First-principles data

- amorphous indium gallium zinc oxide with an atomic ratio of In:Ga:Zn = 1:1:4, O atom (bonded to 1 In, 1 Ga and 1 Zn; 3.00 Å from the defect) at an O vacancy (charge +2; the missing O was bonded to 1 Ga and 3 Zn; nearest metals Ga at 1.8 Å, Zn at 2.0 Å, Zn at 2.3 Å, Zn at 2.5 Å and Ga at 2.9 Å): LAK on r²SCAN geometries (remark: such values missed their lab check; a learned potential made the glass) quadrupole coupling C_Q of ¹⁷O 3.53 MHz
- gaseous GeCl3(NiPr2), name: trichloro(diisopropylamino)germane: binary-encounter-Bethe (BEB) theory on G0W0 levels//ωB97X-D3(BJ) (remark: this method missed its lab check) peak total electron-impact ionization cross section 32.6 Å²
- non-crystalline Ga-Zn oxide of metal composition Ga:Zn = 1:1, O atom (of those within 4 Å) whose 1s level changes most at an O vacancy holding one H (charge -1; with two electrons trapped on metals): HSE06 on r²SCAN geometries (remark: such values missed their lab check; a learned potential made the glass; some sites may ionize in a larger cell; some sites aren't minima in HSE06; some sites include a lasting rearrangement of the glass) size of the quadrupole coupling C_Q of ¹⁷O (mean over 27 sites) 4.70 MHz, size of the quadrupole coupling C_Q of ¹⁷O (lowest of 27 sites) 1.81 MHz, size of the quadrupole coupling C_Q of ¹⁷O (highest of 27 sites) 6.50 MHz, scatter (1σ) of the size of the quadrupole coupling C_Q of ¹⁷O (over 27 sites) 1.33 MHz, size of the quadrupole coupling C_Q of ¹⁷O (mean over the 11 sites where it's bonded to 2 Ga and 1 Zn) 5.41 MHz, size of the quadrupole coupling C_Q of ¹⁷O (mean over the 3 sites where it's bonded to 2 Ga and 2 Zn) 2.97 MHz
- Si diffusion along the Σ5 (210)[001] symmetric tilt grain boundary in fcc Al: PBEsol (remark: the same calculation in r2SCAN missed its lab check) energy of the substitutional Si above the most stable state of Si there 0.03 eV, energy of the pair of substitutional Si and a vacancy on Al sites above the most stable state of Si there 0.45 eV, energy of the Si interstitial or interstitialcy above the most stable state of Si there 0.00 eV
- amorphous indium gallium zinc oxide with an atomic ratio of In:Ga:Zn = 5:1:3, hydroxyl's H at an O vacancy holding two H (charge +2): r2SCAN (remark: such values missed their lab check, which had only other elements; a learned potential made the glass; some sites include a lasting rearrangement of the glass) size of the quadrupole coupling C_Q of ²H (mean over 6 sites) 0.218 MHz, size of the quadrupole coupling C_Q of ²H (lowest of 6 sites) 0.144 MHz, size of the quadrupole coupling C_Q of ²H (highest of 6 sites) 0.276 MHz, scatter (1σ) of the size of the quadrupole coupling C_Q of ²H (over 6 sites) 0.045 MHz, size of the quadrupole coupling C_Q of ²H (mean over the 3 sites where its O is bonded to 3 In) 0.205 MHz, size of the quadrupole coupling C_Q of ²H (mean over the 3 sites where its O is bonded to 1 In and 2 Zn) 0.230 MHz
- the reaction H2* → 2 H* on Al/Sc-terminated Al3Sc(111) precovered with 6.0 I per nm², 1.16 nm² cell: rev-vdW-DF2 (remark: this method missed its lab check on clean surfaces' barriers) activation barrier from the adsorbed reactant 0.43 eV, reverse activation barrier from the separately adsorbed products 0.99 eV, energy of the transition state relative to the gas-phase reactant 0.38 eV
- bare Ru(10-10) surface, ordered monolayer of the amine C12H27N (R-NH2 → RNH2*, R = dodecyl): BEEF-vdW on rev-vdW-DF2 geometries (remark: this kind of calculation missed its lab check) packing density with the lowest energy per molecule (out of 3.49 and 4.36) 4.36 molecules/nm²
- rhombohedral LaAlO3 (space group R-3c), interstitial Au: r2SCAN (remark: the spin is unsure; a lower state may be missing) unpaired electrons (charge +3) 0.0, unpaired electrons (charge +2) 1, unpaired electrons (charge +1) 0.0, local moment on the Au atom (charge +2, in its PAW sphere) 0.40 μB
- polar orthorhombic (Pca21) Hf0.5Zr0.5O2 with Sc on 12.5% of the cation sites and compensating vacancies on 3.12% of the O sites, (111) film at 0% biaxial strain, one quasi-random Hf14Zr14Sc4O62 cell, uniform polarization reversal with the polar and spacer layers swapping roles: r²SCAN+rVV10 (remark: this method missed its lab check; real films switch at far lower fields) intrinsic coercive field from the path's steepest slope (forward) 7.2 MV/cm, intrinsic coercive field from the path's steepest slope (backward) 4.5 MV/cm
- pseudomorphic Si0.5Ge0.5 on Si(001), Si atom (bonded to 4 Si at 2.35 to 2.62 Å; 2.1 Å from the defect's centre; 0.7 Å into the Si from the interface) at a Si vacancy (charge -2; 2.0 Å into the Si from the interface) in a stack: HSE06 ΔSCF (remark: atoms' shifts narrowly missed their lab check; one small model of the interface; the frozen core made Si's shifts 12% too large in test molecules) core-level Si 2p binding-energy shift (relative to the same atom without the defect) -0.85 eV
- gas-phase dissociation PdF(hfac) → PdF + hfac, hfac: hexafluoroacetylacetonato: PBE0-D3(BJ)//ωB97X-D3(BJ) (remark: not checked against measurements) bond dissociation energy at 0 K 2.85 eV
- 2H-AlN, Hf_Al–Mg_Al complex, charge +1, spin 1/2, about Cs symmetry, nucleus: Hf with 5 N at 2.01 to 2.92 Å, part of the defect, 5.03 Å from the atom with the most spin: HSE06 (remark: the isotropic part lacks core polarization) isotropic ¹⁷⁷Hf hyperfine coupling a 4.75 MHz, axial ¹⁷⁷Hf hyperfine coupling b (A∥ = a + 2b) 0.59 MHz
- ferroelectric orthorhombic HfO2, La_Hf–H_i complex, charge -2, C1 symmetry, local vibrational mode: the 2nd highest of 3: r2SCAN harmonic wavenumber 1185 cm-1, harmonic wavenumber (D in place of the defect's H) 869 cm-1, harmonic wavenumber (¹⁸O in place of ¹⁶O at an O 2.27 Å from the defect's H) 1183 cm-1
- reaction Rh(hfac)(CO)2(g) + 3/4 Al(CH3)3(g) → Rh(s) + 3/4 Al(hfac)(CH3)2(g) + 1/2 CF3CHO(g) + 1/2 C2H4(g) + 2 CO(g), hfac: hexafluoroacetylacetonate: ωB97M-V with measured sublimation enthalpies (remark: this method missed its lab check) reaction enthalpy at 298 K -0.86 eV
- Ti5Si3 (space group No. 193), dissolved Ir, chemical-potential range limited by precipitation of the pure elements or by vacancies forming spontaneously, without other compounds as competing phases: RPBE on r²SCAN geometries (remark: the same calculation in r2SCAN missed its lab check) equilibrium activation energy of diffusion by Ti vacancies, from its most stable site (Ti-rich) 6.41 eV, equilibrium activation energy of diffusion by Ti vacancies, from its most stable site (Si-rich) 3.94 eV
- reaction Si3H8* → SiH3SiH2* + SiH3* on Si-terminated CoSi2(111) precovered with 0.7 iPr-dad per nm², 1.49 nm² cell, iPr-dad: 1,4-diisopropyl-1,4-diazabutadiene: RPBE//rev-vdW-DF2 reverse activation barrier from the separately adsorbed products 2.37 eV, energy of the transition state relative to the gas-phase reactant 1.36 eV
- zincblende ZnS (space group No. 216), P_S defect, charge -1, Td symmetry, atom: the defect's P, with 4 Zn as neighbours: r2SCAN single-atom (Einstein) wavenumber (stiffest axis, with all other atoms held) 353 cm-1, single-atom (Einstein) wavenumber (middle axis, with all other atoms held) 353 cm-1, single-atom (Einstein) wavenumber (softest axis, with all other atoms held) 353 cm-1
- polar orthorhombic ZrO2 (space group 29) with cation-site Y at 12.5% and compensating O vacancies on 3.12% of the O sublattice, (001) layer strained biaxially by 0%, random alloy modelled by a single Zr28Y4O62 SQS, no domain walls, long axis as 1 and polarization direction as 3, fluorite taken as the nonpolar reference: r²SCAN+rVV10 (remark: not checked against measurements; a more distorted form of the stress-free polar phase is lower) piezoelectric constant d33,f of a clamped film (along its normal) -2.71 pm/V
- clean monoclinic ZrO2(-111), ordered monolayer of the phosphonic acid C12H24F3O3P (R-PO(OH)2 → RPO3H* + H*, R = 12,12,12-trifluorododecyl, H* on a surface anion), 4.51 × 10¹⁴ molecules/cm², 2 per cell: r²SCAN+rVV10 on rev-vdW-DF2 geometries (remark: this kind of calculation missed its lab check; such changes were mostly too negative; a proton has passed between the heads, so the equation gives their average form) change in work function on coating (the step in the vacuum level, with no band bending) 0.87 eV
- extra iridium atom in a low-density model of amorphous SiO2, averaged over the lowest-energy site in each cell: r2SCAN (remark: not checked against measurements; the glass is a bond-switching model) transition level above valence band (+2/+1) 1.01 eV, transition level above valence band (+1/0) 1.97 eV, transition level above valence band (0/-1) 4.48 eV
- C on Al's site near the interface of amorphous Al2O3 on amorphous InGa3Zn2O8, 0.6 Å into the amorphous InGa3Zn2O8 from interface 1, at a site bonded to 5 O, Fermi level at the VBM of amorphous InGa3Zn2O8, against graphite and fcc Al: HISS (remark: one site in one model; not converged with the cell's size; a hybrid's energy for a metal is a doubtful reference; not checked against measurements) formation energy (charge +1) 2.82 eV
- non-crystalline In-Ga oxide of metal composition In:Ga = 2:1, O atom (bonded to 3 In; 3.86 Å from the defect) at an O vacancy with one H 4.1 Å away (charge -1; as H on metal; the missing O was bonded to 1 In and 2 Ga; the metals nearest to the vacant site are In at 1.6 Å, In at 1.6 Å, In at 2.9 Å, In at 3.2 Å and Ga at 3.5 Å): HSE06 on r²SCAN geometries (remark: such values missed their lab check; a learned potential made the glass; metals trap two of the electrons, and in HSE06 such forms are almost never as stable as charge +1) quadrupole coupling C_Q of ¹⁷O 6.33 MHz
- SiO2(101) (α-cristobalite, 4.9 single silanols/nm²), band of the antisymmetric N-C stretch of CH3 bonded to N (mixed with the rock of CH3 bonded to N; the 2nd highest in wavenumber of 3 such; one mode per cell) at the reacting site after the step Hf-O-H* + SiH(NMe2)3 → Hf-O-SiH(NMe2)2* + HNMe2 (earlier: HfCl4 binds at O-H and loses Cl as HCl, then H2O replaces the grafted group's Cl with OH, releasing HCl (three times)), cell covering 1.6 square nanometres: r²SCAN+rVV10 (remark: such values missed their lab check in r2SCAN+rVV10; the product may have lower forms) harmonic wavenumber 1140 cm-1
- bare wurtzite ZnO(10-10), ordered monolayer of the phosphonic acid C6H7O3P (R-PO(OH)2 → RPO3H* + H*, R = phenyl, H* on a surface anion), 2.98 molecules per nm², 1 per cell: rev-vdW-DF2 (remark: this kind of calculation missed its lab check; such tilts were far too large) tilt of the tails from the surface normal 18 degrees